Simulation summary

1. V2CN (space group P-3m1), spins alternating (10-10) planes: DFT-PBE (remark: doubtful: it includes the strain energy of another functional's geometry) energy difference E − EFM (reference initialized as FM) 4.60 meV per V atom
2. In₇PAs₅Sb (space group No. 160): PET-OMAD-S (machine-learned potential) Debye temperature from elastic wave velocities 229.5 K
3. HfTa2CN2 (space group P3m1): SevenNet-0 (machine-learned potential) bulk modulus K 301 GPa
4. A-type La₂O₃: HSE06@PBE theoretical VBM–CBM gap 5.7 eV; vs experiment: band gap 6.0 eV